Formula & System & Method & Remark & Result \\
\hline
α-quartz SiO2(0001) with 9.7 F per nm² & recoil ejection of SiF2 from the surface, kick along the outward normal to the group SiF2 as a whole, which has 2 Si-O bonds to the surface and whose Si lies 1.29 Å below the highest atom, 1.44 nm² cell at 0 K, one trajectory after a recoil of 17.83 eV, the departing fragment being the kicked atoms with any ligands that hung on them, less any that have broken away & r2SCAN molecular dynamics & may be off, as the trajectory didn't conserve energy well & spin moment integrated in the departing fragment's atomic spheres at 235.35 fs 0.00 μ_B; spin moment integrated in the departing fragment's atomic spheres at 295.35 fs 0.00 μ_B; spin moment integrated in the departing fragment's atomic spheres at 361.56 fs 0.00 μ_B \\
initially bare monoclinic HfO2(-111), then modified (O replaced by S: 5.3 per nm²) & recoil ejection of HfS3 from the surface, kick along the outward normal to the group HfS3 as a whole with ligands that it shared with its neighbours, which has 3 Hf-O and 5 S-Hf bonds to the surface and whose Hf lies 1.44 Å below the highest atom, 1.31 nm² cell at 0 K, one trajectory after a recoil of 17.5 eV, the departing fragment being the kicked atoms with any ligands that hung on them, less any that have broken away & r2SCAN molecular dynamics & - & spin moment integrated in the departing fragment's atomic spheres at 15.54 fs 0.00 μ_B; spin moment integrated in the departing fragment's atomic spheres at 34.06 fs 0.00 μ_B; spin moment integrated in the departing fragment's atomic spheres at 53.74 fs 0.00 μ_B; spin moment integrated in the departing fragment's atomic spheres at 77.72 fs 0.00 μ_B; spin moment integrated in the departing fragment's atomic spheres at 107.72 fs 0.00 μ_B; spin moment integrated in the departing fragment's atomic spheres at 137.72 fs 0.00 μ_B \\